{"compound": "amorphous In-Zn mixed oxide with a molar In-to-Zn ratio of 5:1", "system": "O atom (bonded to 4 In; 3.57 Å from the defect) at two interstitial H from a split H2 (charge 0; as one H on metal and a hydroxyl; the metals nearest to either H are In at 1.8 Å, Zn at 2.3 Å, Zn at 2.4 Å, In at 2.8 Å and In at 2.8 Å)", "method": "DFT (r2SCAN)", "remark": "not checked against measurements; a learned potential made the glass; with the core hole its sign may differ", "initial-state O 1s binding-energy shift (relative to its element's mean in the defect-free film) [eV]": 0.15, "initial-state O 1s binding-energy shift (relative to the same atom without the defect) [eV]": 0.11}
{"compound": "GaAs(100)-(2×2), ending in As dimers with one H each", "system": "C atom (in C5H16NSi, which has no bond to the surface; bonded to 3 H and N; one of 2 alike) of reacted SiMe3(NMe2) (turned into C5H16NSi (with H from the slab, with no bond to the surface)), coverage 0.78 × 10¹⁴ cm⁻²", "method": "r²SCAN on r²SCAN+rVV10 geometries", "remark": "other products may be lower", "Bader charge of C (ground state) [e]": 0.22, "Bader charge of C (with the core hole, counting its charge) [e]": -0.82, "adsorbate's gain of Bader electrons with the core hole (which overstates the charge transfer)": 0.18, "range of the initial-state C 1s shifts over the like atoms (highest less lowest) [eV]": 0.12}
{"compound": "hydroxylated (0001) surface of wurtzite ZnO with 5.6 bridging OH groups per nm²", "system": "S atom (in SH; bonded to H, and to Zn of the surface) of the adsorbed product of the step OH* + H2S → SH* + H2O, coverage 0.92 × 10¹⁴ cm⁻²", "method": "r²SCAN on r²SCAN+rVV10 geometries", "remark": "the slab has an unscreened polarization field; the product may have lower forms", "Bader charge of S (ground state) [e]": -0.53, "Bader charge of S (with the core hole, counting its charge) [e]": -0.29, "adsorbate's gain of Bader electrons with the core hole (which overstates the charge transfer)": 0.31}
{"compound": "uncoated RuAl(110) substrate", "system": "ordered monolayer of the carboxylic acid C13H10O2 (R-COOH → RCOO* + ½ H2, R = biphenyl-4-yl), Γ = 3.19 molecules nm⁻², 2/cell", "method": "rev-vdW-DF2", "remark": "this kind of calculation missed its lab check; r2SCAN+rVV10's magnetism here may be an artefact", "monolayer thickness (from the uncoated surface's top atom to the molecules', not counting H) [Å]": 8.3}
{"compound": "hydroxylated α-Al2O3(0001) (15.3 bridging OH/nm²)", "system": "Cl atom (in Cl5Ga2; bonded to Ga; accepting an H bond from O; Cl-Ga 2.18 Å; one of 2 alike) of the adsorbed product of the step O-H* + Ga2Cl6 → O-Ga2Cl5* + HCl, coverage 0.73 × 10¹⁴ cm⁻²", "method": "r²SCAN on r²SCAN+rVV10 geometries", "remark": "the product may have lower forms", "Bader charge of Cl (ground state) [e]": -0.60, "Bader charge of Cl (with the core hole, counting its charge) [e]": 0.10, "adsorbate's gain of Bader electrons with the core hole (which overstates the charge transfer)": 0.16, "range of the initial-state Cl 2p3/2 shifts over the like atoms (highest less lowest) [eV]": 0.09}
{"compound": "Mo3Al", "space_group": "Pm-3n", "system": "vacancy-assisted Cd migration, Mo-site substitutional–vacancy pair, vacancy also on the Mo site", "method": "DFT (r2SCAN)", "Bader charge of Cd (at the transition state) [e]": -0.49, "magnetic moment of Cd (at the transition state) [μB]": 0, "relaxation volume (at the transition state) [Å³]": 4.3, "shortest Cd-Mo distance (at the transition state) [Å]": 2.65, "shortest Cd-Al distance (at the transition state) [Å]": 2.69}
{"compound": "a-InGaZnO (In:Ga:Zn = 2:1:2)", "system": "In atom (with a share of the trapped electrons; neighbours O at 2.21, 2.22, 2.34 and 2.64 Å; nearest metal Ga at 3.09 Å; 1.89 Å from the defect) at an O vacancy (charge 0; the missing O was bonded to 2 In and 1 Zn; nearest metals In at 1.9 Å, Zn at 2.3 Å, Zn at 2.6 Å, In at 2.7 Å and Zn at 3.2 Å)", "method": "LAK ΔSCF on r²SCAN geometries", "remark": "not checked against measurements; a learned potential made the glass; it may ionize in a larger cell", "core-level In 3d binding-energy shift (relative to its element's mean in the defect-free film) [eV]": -0.72}
{"compound": "CH2CHCH adsorbed on Si-terminated NiSi2(111) precovered with 15.6 Si per nm²", "system": "1.15 nm² cell", "method": "rev-vdW-DF2", "remark": "the surface itself rearranges; the layer rearranges into a lower form than its reference", "shortest bond from adsorbate C to surface Si [Å]": 1.89, "longest C-H bond length within the adsorbate [Å]": 1.10, "longest C-C bond length within the adsorbate [Å]": 1.51}
{"compound": "CoSi2", "space_group": "Fm-3m", "system": "interstitial F diffusion", "method": "PBEsol + harmonic transition-state theory on rescaled r²SCAN geometries and vibrations", "remark": "not checked against measurements; reaching this path from the most stable site may cost more", "log10 of the diffusivity in m²/s (100 °C)": -26.8, "log10 of the diffusivity in m²/s (400 °C)": -18.2, "log10 of the diffusivity in m²/s (800 °C)": -14.2, "activation energy of diffusion (Arrhenius slope at 400 °C) [eV]": 1.43, "log10 of the diffusion prefactor D0 in m²/s (400 °C)": -7.4}
{"compound": "anatase TiO2 (I41/amd) with Sb on 1.56% of the Ti sites (4.6×10²⁰ cm⁻³)", "system": "periodic array of neutral dopants, at the undoped r2SCAN lattice, no spin-orbit coupling", "method": "DFT (r2SCAN)", "remark": "not checked against measurements", "band velocity relative to the undoped band's (corrected for the array's band folding, at the Fermi surface)": 0.98, "spectral weight kept by the unfolded band (at the Fermi surface) [%]": 97, "share of the band on Sb (at the Fermi surface) [%]": 0.0, "share of the band on the replaced atom before doping (at the Fermi surface) [%]": 1.5}
{"compound": "zinc-blende InP", "space_group": "F-43m", "system": "Si on In's site next to a vacancy of In, charge -1, spin 1/2, about C1 symmetry, nucleus: Si with 4 P at 2.24 to 2.33 Å, part of the defect, 4.98 Å from the atom with the most spin", "method": "hybrid DFT (HSE06)", "remark": "the isotropic part lacks core polarization", "principal ²⁹Si hyperfine value (smallest in size) [MHz]": 0.44, "principal ²⁹Si hyperfine value (middle in size) [MHz]": 0.73, "principal ²⁹Si hyperfine value (largest in size) [MHz]": 0.82}
{"compound": "TaN/o-Hf0.5Zr0.5O2/TaN stack in short circuit ((001)-oriented Pca2_1 film, Ta-terminated (111) electrodes)", "system": "8 cation planes thick, ordered alloy, rock-salt TaN strained to fit the film, abrupt single-domain model, polarization counted from cubic fluorite, with 1/2 N added for each outermost cation at its top interface, polarized away from the top interface, planes counted from the interface that the polarization points away from", "method": "r²SCAN+rVV10", "remark": "not checked against measurements; an electrode reconstructed", "density of states at the Fermi level in cation plane 1 [per eV per cation]": 0.051, "density of states at the Fermi level in cation plane 2 [per eV per cation]": 0.0020, "density of states at the Fermi level in cation plane 3 [per eV per cation]": 0.00028, "density of states at the Fermi level in cation plane 4 [per eV per cation]": 3.7e-05, "density of states at the Fermi level in cation plane 5 [per eV per cation]": 4.8e-05, "density of states at the Fermi level in cation plane 6 [per eV per cation]": 0.00063}